Computed values

At the rSCAN level, PbCdTe2 in P3m1 (remark: doubtful) shows a hole conductivity effective mass (directional harmonic mean) of 0.484 m_e.
According to GGA-PBE, Li2ZrTeO6 in R3 ((0001) plane strained biaxially by +1.6%, remaining dimensions unchanged) (remark: doubtful) has a hole conductivity effective mass (directional harmonic mean) of 2.453 m_e.
At the r²SCAN level, YScTa2O8 in Cm (remark: doubtful) shows a hole conductivity effective mass (directional harmonic mean) of 2.758 m_e.
At the DFT-LDA level, TiBi2S6 in Fdd2 (remark: doubtful: it relaxed to a cell whose proportions differ from the given one's by over 8%) shows a hole conductivity effective mass (directional harmonic mean) of 0.408 m_e.
According to GGA-PBEsol, Pb2SbNbO6 in Pmm2 (remark: doubtful) has a hole conductivity effective mass (directional harmonic mean) of 1.487 m_e.
At the PBEsol+D3(BJ) level, Cd10SSe8Te in Cm (remark: doubtful) shows a hole conductivity effective mass (directional harmonic mean) of 0.150 m_e.
At the r²SCAN level, ZrTiO4 in Pmma shows a hole conductivity effective mass (directional harmonic mean) of 1.801 m_e.
At the GGA-PBE level, delafossite ScAgO2 in R-3m shows a hole conductivity effective mass (directional harmonic mean) of 0.676 m_e.
According to GGA-PBEsol, NiBi2SiO6 in R3 (remark: doubtful) has a hole conductivity effective mass (directional harmonic mean) of 2.602 m_e.
According to GGA-PBE, Zr2N2O in P1 (uniaxial strain ε = -3% along [001]) (remark: doubtful) has a hole conductivity effective mass (directional harmonic mean) of 0.947 m_e.
At the WC level, TiO2 in P3121 (remark: doubtful) shows a hole conductivity effective mass (directional harmonic mean) of 1.628 m_e. Measurements on TiO2 (anatase, I41/amd) find a hole mass of 0.8 m_e (298 K).
At the WC level, InP (uniaxial strain ε = +2% along [111]) shows a hole conductivity effective mass (directional harmonic mean) of 0.093 m_e. Experiment gives unstrained InP (zincblende, F-43m) a hole mass of 0.6 m_e.
At the optB88-vdW level, CsAu in Pm-3m (uniaxial strain ε = -1.5% along [111]) shows a hole conductivity effective mass (directional harmonic mean) of 0.163 m_e, a total energy per atom referenced to zero strain of 0.938 meV per atom and a uniaxial tensile stress (negative in compression) of -0.528 GPa.
At the GGA-PBE level, LuCuNBr in P3m1 shows a hole conductivity effective mass (directional harmonic mean) of 2.045 m_e.
According to GGA-PBE, PbB2SnO6 in R-3 has a hole conductivity effective mass (directional harmonic mean) of 1.868 m_e.
At the GGA-PBEsol level, Al5BP6 in P3m1 shows a hole conductivity effective mass (directional harmonic mean) of 0.401 m_e.